Cu2O(100) with 5.6 bridging OH per nm² (a model of copper's native oxide) versus amorphous SiO2 with 4.1 OH per nm², initial uptake of tetrakis(dimethylamido)molybdenum with no inhibitor, precursor at 10 Pa by transition-state theory on r2SCAN+rVV10 (no better than guessing on published processes) (remark: this method missed its lab check on sticking probabilities; first steps on ideal surfaces, not a film's selectivity; one patch of a glass that a learned potential made; the slab has a lower form; this approach missed its lab check on selectivity; uptake on SiO2 may be too high) => decades of uptake selectivity, oxidised Cu over SiO₂, at 150 °C 0.0, decades of uptake selectivity, oxidised Cu over SiO₂, at 250 °C -0.8, decades of uptake selectivity, oxidised Cu over SiO₂, at 350 °C -1.7
gas-phase dissociation ZrCl3(dmp) → ZrCl2(dmp) + Cl, dmp: 3-dimethylaminopropyl by B2GP-PLYP-D3(BJ)//ωB97X-D3(BJ) (remark: not checked against measurements) => D_0 4.99 eV
(NH₂ + H)/Si(100)-(2×1) at one pair per dimer with all NH₂ along the same edge of the row, reaction N-H* + Si2Cl6 → N-Si(SiCl3)Cl2* + HCl (first ligand exchange; SiCl3 = trichlorosilyl), slab area 1.18 nm² per cell by r2SCAN+rVV10 => saddle-point distance R(Si···N) of the bond formed in the reaction 1.80 Å, TS bond length of the scissile N-H bond 1.32 Å, TS bond length of the scissile Si-Cl bond 2.34 Å, lower bound on the magnitude of the unstable-mode frequency at the transition state 1167 cm^-1
Au (space group Fm-3m), H migration by the interstitial mechanism by RPBE on rescaled r2SCAN geometries (remark: the same calculation in r2SCAN missed its lab check on activation energies) => classical energy barrier to three-dimensional migration (no ZPE) 0.15 eV, energy barrier to diffusion in 3D with zero-point vibrational energy from r2SCAN 0.12 eV
Si₄₀C₄₄H₆₀ model of a-SiC:H at 42 at% H, reaction Si-CH3 + H2 → Si-H + CH4 of one molecule with one Si-CH3 bond, at one 1.88 Å bond picked for a low transition state and for a low product, with the attacked Si bonded to 2 C and 2 Si, and the leaving C to 3 H and 1 Si at angles of 108°, 109° and 114° to the bond by r2SCAN+rVV10 (remark: not checked against measurements; the glass is a bond-switching model) => initial-state energy (molecule next to the bond) referenced to the free gas and the bare glass 0.52 eV
Σ13 (52-70)[0001] symmetric tilt grain boundary in hcp Ru by GGA-PBEsol (remark: not checked against measurements) => work of separation of the interface 5.47 J/m^2
the aqueous reaction H2O + Si(OH)(OSiH3)(NHSiH3)2 → SiH3(NH2) + Si(OH)2(OSiH3)(NHSiH3), undissociated molecules at 1 mol/L in pure water, no explicit solvent by ωB97M-V/C-PCM//B3LYP-D4 (remark: checked against only a few measurements) => ΔG_rxn at 25 °C -40.9 kJ mol⁻¹
4H-SiC (space group P63mc), interstitial W, net spin 1 μB at charge +1 and 0 μB at charge 0 by r2SCAN + one-dimensional multiphonon theory with HSE06 coupling (remark: other routes probably dominate; such values missed their lab check badly, and real capture can be far faster) => direct non-radiative multiphonon capture cross-section for electrons at 300 K, defect initially in charge state +1 9.7e-18 cm²
SiF₃(OSiH₃) + NH₂OH reaction yielding SiF₃(ONH₂) + SiH₃(OH) in water, undissociated solutes at 1 mol L⁻¹ in pure water, no explicit solvent molecules by DLPNO-CCSD(T)/CBS//B3LYP-D4 plus ωB97M-V/SMD solvation (remark: checked against only a few measurements) => ΔG_rxn at 25 °C 20.9 kJ mol⁻¹
wurtzite AlN with Gd on 25% of the cation sites, stress-free, one quasi-random Al36Gd12N48 cell, single domain by r2SCAN+rVV10 (remark: not checked against measurements) => 33 component of the piezoelectric stress tensor e 1.70 C/m², 31 component of the piezoelectric stress tensor e -0.72 C/m², 15 component of the piezoelectric stress tensor e -0.45 C/m², piezoelectric stress constant e31,f of a clamped thin film -1.44 C/m²
4H-SiC (P63mc) with a substitutional As concentration of 1.0×10²¹/cm³ (2.08% of Si lattice sites), neutral dopant in a periodic supercell, quasi-cubic site with 4 C neighbors, undoped r2SCAN lattice parameters, 3m site symmetry, without SOC by TASK on r2SCAN geometries (remark: the same calculation in HSE06 missed its lab check; another form is close in energy, and other methods may prefer it) => calculated bandgap shift of the undoped host with the same number of added electrons and a uniform compensating background -0.026 eV, optical effective mass of the undoped host with the same number of electrons added in a jellium background 0.417 m_0, unscreened plasma energy E_p of the undoped host with an equal conduction-electron density on a uniform positive background 1.83 eV
amorphous InZnO_x (In/Zn = 1/2), O atom (bonded to 2 In and 2 Zn; 2.88 Å from the defect) at interstitial H (charge -1; as H on metal; nearest metals Zn at 1.6 Å, In at 2.0 Å, Zn at 2.3 Å, Zn at 2.8 Å and In at 3.3 Å) by r2SCAN meta-GGA (remark: not checked against measurements; a learned potential made the glass; usually not the lowest form at this charge; without the cell's charged background, about 0.2 eV higher per unit of positive charge; with the core hole its sign may differ) => O 1s binding energy shift in the initial-state approximation, relative to the O mean in the pristine film -0.25 eV, initial-state O 1s core-level binding energy shift relative to the same atom in the defect-free structure 0.29 eV
gaseous SnCl2Br, name: bromodichlorotin by binary-encounter-Bethe (BEB) theory on Hartree-Fock orbitals with an ωB97M-V threshold (remark: not checked against measurements) => electron-impact total ionization cross section (TICS) at 10 eV 0.0575 Å², electron-impact total ionization cross section (TICS) at 12 eV 0.283 Å², electron-impact total ionization cross section (TICS) at 15 eV 2.01 Å², electron-impact total ionization cross section (TICS) at 20 eV 5.56 Å², electron-impact total ionization cross section (TICS) at 30 eV 9.88 Å², electron-impact total ionization cross section (TICS) at 50 eV 13.0 Å²
initially clean Ir(111) after adsorption of 7.9 S atoms per nm², reaction H2S(g) → S(surface) + H2(g), 0.76 nm^2 surface supercell by r2SCAN+rVV10 (remark: this method missed its lab check) => mean ΔE_rxn from zero up to this coverage -1.78 eV
*SiH₂N(C(CH₃)(NCH₃))(CH₃) → *SiHN(C(CH₃)(NCH₃))(CH₃) + *H on RuSi(110) (CsCl type, Ru/Si-term.) by RPBE//rev-vdW-DF2 (remark: not checked against measurements) => reaction energy for separately adsorbed reactants and products 0.19 eV
hafnon (hafnium orthosilicate), N_{O}–Hᵢ complex, charge +1, spin 1/2, about C1 symmetry, nucleus: O with 1 Si at 1.64 Å and 2 Hf at 2.12 to 2.31 Å, 2.77 Å from the atom with the most spin by HSE06 hybrid DFT (remark: this charge is never the stable one) => ¹⁷O isotropic hyperfine coupling constant -5.99 MHz, b(¹⁷O) in A∥ = a + 2b -4.72 MHz, Voronoi spin population of the atom 0.025 electrons, local s-channel spin population (PAW-sphere projection) 0.001 electrons, p-orbital spin population in the atom's PAW sphere 0.022 electrons
a-In–Ga–Zn–O with cation ratio In:Ga:Zn = 1:1:4, Zn atom (bonded to 5 O; to 4 O without the defect; 2.59 Å from the defect) at interstitial H (charge -1; as a hydroxyl; nearest metals Zn at 2.5 Å, In at 2.5 Å, Zn at 2.6 Å, Zn at 2.6 Å and In at 2.7 Å) by r2SCAN meta-GGA (remark: not checked against measurements; a learned potential made the glass; it may ionize in a larger cell; metals trap two of the electrons, and in HSE06 such forms are almost never as stable as charge +1; includes a lasting rearrangement of the glass; without the cell's charged background, about 0.2 eV higher per unit of positive charge; with the core hole its sign may differ) => Zn 1s binding energy shift in the initial-state approximation, relative to the Zn mean in the pristine film -0.16 eV, initial-state Zn 1s core-level binding energy shift relative to the same atom in the defect-free structure -0.05 eV
S-substituted β-Ga₂O₃ (C2/m, S on O sites, S/(S+O) = 5.56 at.%, 3.2×10²¹ cm⁻³), periodic array of neutral dopants, site beside 3 Ga (1 of them tetrahedral), at the undoped r2SCAN lattice, no spin-orbit coupling by HSE06 on r2SCAN geometries (remark: not checked against measurements; the valence band edge is ill-defined) => calculated mean energy of the second-lowest impurity band in the gap (above the valence band edge) 0.84 eV, calculated bottom of the second-lowest impurity band in the gap (above the valence band edge) 0.71 eV, calculated top of the second-lowest impurity band in the gap (above the valence band edge) 0.99 eV, filling of the second-lowest impurity band in the gap 100 %, share on S of the second-lowest impurity band in the gap 40 %, share on S's neighbors of the second-lowest impurity band in the gap 8 %
reaction Ir(C2H4)2Cp(g) + 1/2 [Al(N(CH3)2)3]2(g) → IrAl(s) + 2/3 CpH(g) + 3 CH3NCH2(g) + 8/3 C2H4(g) + 1/3 CH4(g) by ωB97M(2) with measured sublimation enthalpies and rev-vdW-DF2's formation energy of the solid (remark: the same calculation in ωB97M-V missed its lab check) => reaction enthalpy at 298 K 3.91 eV
α-quartz SiO₂(0001) with 9.7 nm⁻² geminal silanols, after F substitution of 3.5 nm⁻² OH, reaction OH(surface) + 1/2 F2(g) → F(surface) + 1/2 O2(g) + 1/2 H2(g), 1.44 nm^2 surface supercell by r2SCAN+rVV10 (remark: not checked against measurements) => mean ΔE_rxn from zero up to this coverage -0.52 eV
polar orthorhombic (Pca21) HfO2 with Si on 6.25% of the cation sites, (111) film at +2% biaxial strain, one quasi-random Hf30Si2O64 cell, single domain, axis 1 the long one and 3 along the polarization as counted from fluorite by DFT-LDA (remark: not checked against measurements) => C11 254 GPa, C22 371 GPa, C33 372 GPa, C23 128 GPa, C13 67 GPa, C12 99 GPa
gas-phase ion-pair formation e⁻ + SiH(OMe) → SiH⁻ + OCH3⁺ (rearranged) + e⁻ by r2SCAN-D4//ωB97X-D3(BJ) (remark: not checked against measurements) => minimum energy thermochemically required for the reaction at 0 K 10.38 eV
N_O in amorphous Ga-Zn oxide (Ga:Zn = 1:1), O site, originally CN = 3 with r(O–Ga) = 1.83, 1.88 Å and r(O–Zn) = 1.99 Å by HISS (remark: a learned potential made the glass; not checked against measurements, and a related check on crystals missed; a single hole may be bound too weakly; one site in one model) => transition level ε(+/0) measured down from the CBM 2.07 eV, transition level ε(0/−) measured down from the CBM 1.39 eV, transition level ε(+/0) measured from the VBM 1.84 eV, transition level ε(0/−) measured from the VBM 2.52 eV
hexagonal gallium(III) nitride, Ta_{Ga} defect, charge +2, atom: Ga with 4 N at 1.92 to 2.03 Å, 3.3 Å from the defect by r2SCAN meta-GGA => QTAIM atomic charge of Ga in the ground state 1.62 e, defect-induced change in the Bader charge on gallium 0.01 e